r2SCAN predicts that S impurity at the hcp Ru (10-11)[1-210] symmetric tilt GB (areal solute density 1.52 atoms/nm²) (remark: this method missed its lab check) has an E_seg at the most stable site (reference: most stable site in bulk Ru, negative = bound) of -1.06 eV.